rock-salt ZnS (space group Fm-3m) | PET-OMAD-S (machine-learned potential) | energy relative to the R3m (form 1) structure 269.7 meV/atom